AM05 run on ordered Ba0.5Sr0.5ZnGe [P-3m1] finished: formation enthalpy = -0.50 eV/atom
r2SCAN meta-GGA run on La6ZnCd3 [Amm2] finished: formation enthalpy = -0.28 eV/atom
r2SCAN meta-GGA run on AgAsNa2Se4 [I-4] finished: formation enthalpy = -0.58 eV/atom
LAK run on LaHfNi2Ge2 [P-3m1] finished: formation enthalpy = -0.73 eV/atom
PET-OMat-S (machine-learned potential) run on ordered TiPtGe0.75Si0.25 [Pmm2] finished: formation enthalpy = -0.89 eV/atom
rVV10 run on HfVSnS6 [R3] finished: formation enthalpy = -0.98 eV/atom
PET-MAD-S 1.6 (machine-learned potential) run on Cu2HgGeTe2SSe [Cm] finished: formation enthalpy = -0.22 eV/atom
DFT-LDA run on Ag4In [C2/m] (remark: doubtful: it includes the strain energy of another functional's geometry) finished: formation enthalpy = -0.03 eV/atom
r²SCAN+D3(BJ) run on AlLiO8Te2 [C2/m] finished: formation enthalpy = -1.54 eV/atom
PET-OMAD-S (machine-learned potential) run on Ir2Pt [I4/mmm] finished: formation enthalpy = 0.03 eV/atom
DFT-LDA run on CGe2Pb2Sn3 [R3m] finished: formation enthalpy = 0.52 eV/atom
PET-MAD-S 1.6 (machine-learned potential) run on Ga3SbNAs3 [Amm2] finished: formation enthalpy = 0.05 eV/atom
DFT (PBEsol) run on GeMnN2 [P6_3/mmc] finished: formation enthalpy = -0.02 eV/atom
MACE-MPA-0 (machine-learned potential) run on ordered Zn0.2Cd0.2Hg0.6S0.2Te0.8 [Cm] finished: formation enthalpy = -0.30 eV/atom
PBEsol+D3 run on beta-Ge3N4 [P63/m] (remark: doubtful: it includes the strain energy of another functional's geometry) finished: formation enthalpy = -0.19 eV/atom [observed: Ge3N4 (phase not stated): formation enthalpy -65.3 kJ/mol (298 K)]
HSE06 hybrid DFT run on MnMo2Ti [F-43m] finished: formation enthalpy = 0.36 eV/atom
HSE06 hybrid DFT run on ordered CsMg0.5Cd0.5As0.5P0.5 [I2_12_12_1] finished: formation enthalpy = -0.59 eV/atom
LAK run on TaW3B4 [Pmm2] (remark: doubtful: it includes the strain energy of another functional's geometry) finished: formation enthalpy = -0.43 eV/atom
r²SCAN+D3(BJ)-ATM+SOC run on BiCa2Mg2P2SbSr2 [Cm] finished: formation enthalpy = -1.15 eV/atom
vdW-DF3-opt1 run on H5InK2 [P4/mmm] finished: formation enthalpy = -0.10 eV/atom
DFT-LDA run on NaO2Sb [C2/c] (remark: doubtful: it includes the strain energy of another functional's geometry) finished: formation enthalpy = -1.72 eV/atom
optB86b-vdW run on C3Ti2W2 [C2/m] (remark: doubtful: it includes the strain energy of another functional's geometry) finished: formation enthalpy = -0.61 eV/atom
HSE06 hybrid DFT run on AlAs2Bi3In4 [Imm2] (remark: doubtful: it includes the strain energy of another functional's geometry) finished: formation enthalpy = -0.15 eV/atom
HSE06 hybrid DFT run on ordered Cs1.5Rb0.5CuP [Pm] finished: formation enthalpy = -0.33 eV/atom